Computed values

CH2HgN5 (space group P21/c) by r2SCAN+rVV10 and r2SCAN => Froehlich coupling parameter of the electron polaron 3.19, electron polaron binding energy 88 meV, e⁻ polaron eff. mass 1.5 m_0, valence-band Fröhlich constant 4.10, binding energy of the hole polaron 117 meV, ⟨ħω_LO⟩ 27 meV
Ca2Cu2Ga (space group Immm) by DFT (r2SCAN) => F_vib including zero-point energy at 50 K 25 meV per atom, F_vib including zero-point energy at 100 K 20 meV per atom, F_vib including zero-point energy at 200 K -1 meV per atom, F_vib including zero-point energy at 298 K -35 meV per atom, F_vib including zero-point energy at 600 K -181 meV per atom, F_vib including zero-point energy at 1000 K -434 meV per atom
Na2AlSi3O8(OH) (space group P-1) by DFT (r2SCAN) => square root of the per-axis mean-square displacement (MSD) of Na at 0 K 0.069 angstrom, square root of the per-axis mean-square displacement (MSD) of Al at 0 K 0.045 angstrom, square root of the per-axis mean-square displacement (MSD) of H at 0 K 0.121 angstrom, square root of the per-axis mean-square displacement (MSD) of Si at 0 K 0.043 angstrom, square root of the per-axis mean-square displacement (MSD) of O at 0 K 0.061 angstrom
Ba2ScAlSe5 (space group Cmc21), at 300 K by r2SCAN+rVV10 => phonon thermal conductivity 2.0 W/(m·K), κ_lat without phonon-isotope scattering 2.0 W/(m·K), lattice thermal conductivity at a grain size of 100 nm 1.4 W/(m·K), lattice thermal diffusivity (D_lat) 1.4 mm²/s, constant-volume heat capacity 1.41 MJ/(m³ K), heat-capacity-weighted anharmonic phonon linewidth as a percentage of frequency 1.6
Na2Mg(SeO4)2·2H2O (space group P-1) by DFT (r2SCAN) => average on-site force constant of Na 40 N/m, average on-site force constant of Mg 167 N/m, average on-site force constant of H 254 N/m, average on-site force constant of Se 965 N/m, average on-site force constant of O 327 N/m
ZnTiAs2O6 (space group Cm) by DFT (r2SCAN) => high-frequency dielectric constant ε∞ 4.24, ionic part of the relative permittivity 6.70, refractive index 2.06, birefringence magnitude 0.219, optical reflectivity at photon energies below Eg 0.120, αe 16.9 Å³ per formula unit
Pr3Al4Si6 (space group P-3m1) by DFT (r2SCAN) => F_vib including zero-point energy at 50 K 43 meV per atom, F_vib including zero-point energy at 100 K 40 meV per atom, F_vib including zero-point energy at 200 K 26 meV per atom, F_vib including zero-point energy at 298 K 3 meV per atom, F_vib including zero-point energy at 600 K -110 meV per atom, F_vib including zero-point energy at 1000 K -317 meV per atom
AgTiF5 (space group C2/c) by DFT (r2SCAN) => heat capacity per unit mass at constant volume and 298 K 0.589 J/(g K)
MgNiGeO4 (space group Imma) by hybrid DFT (HSE06) => high-frequency dielectric constant ε∞ 3.61, refractive index 1.90, birefringence magnitude 0.038, optical reflectivity at photon energies below Eg 0.096, αe 7.78 Å³ per formula unit
RbSbBrF3 (space group P-1) by DFT (r2SCAN) => F_vib including zero-point energy at 50 K 33 meV per atom, F_vib including zero-point energy at 100 K 26 meV per atom, F_vib including zero-point energy at 200 K 2 meV per atom, F_vib including zero-point energy at 298 K -33 meV per atom, F_vib including zero-point energy at 600 K -181 meV per atom, F_vib including zero-point energy at 1000 K -435 meV per atom
Li2MgBr4 (space group Cmmm), electrons by HSE06 + spin-orbit coupling => thermopower at room temperature for a doping level of 1e+18 cm⁻³ -346 μV/K, thermopower at room temperature for a doping level of 1e+19 cm⁻³ -162 μV/K, thermopower at room temperature for a doping level of 1e+20 cm⁻³ -45 μV/K
Ca3ZnON2 (space group P4/mmm) by DFT (r2SCAN) => calculated smallest direct band-gap energy Eg,dir 1.57 eV
BeGeP2 (space group I-42d) by HSE06 + spin-orbit coupling => number density of carriers of each sign without doping at 900 K 3.9e+15 cm^-3
BeSiSb2 (space group I-42d) by r2SCAN + spin-orbit coupling (remark: The undoped crystal's own electrons and holes change the coefficient by 10 μV/K or more up to 10¹⁸ per cm³ at 600 K and up to 10¹⁹ at 900 K, and the second set's often at heavier doping and lower temperature too. Those values hang on the gap, and on giving electrons and holes the same relaxation time. r2SCAN usually makes a gap too narrow. HSE06 gives these bands a gap of 0.73 eV) => thermoelectric power of the undoped crystal at room temperature 148 μV/K, thermoelectric power of the undoped crystal at 600 K 86 μV/K, thermoelectric power of the undoped crystal at 900 K 61 μV/K
2H-YCuO2 (space group P63/mmc), at 600 K by DFT (r2SCAN) => 3rd-order/2nd-order force ratio in percent for thermal displacements with classical statistics 27, % of heat-carrying phonon scattering from 4ph processes 24, percentage contribution of tunneling to thermal conductivity 2
Ba2SrO3 (space group Fddd), at 300 K by DFT (r2SCAN) => median MFP of heat-carrying phonons 29 nm, median velocity of the phonons responsible for heat conduction 2.4 km s⁻¹, median τph (heat carriers) 11 ps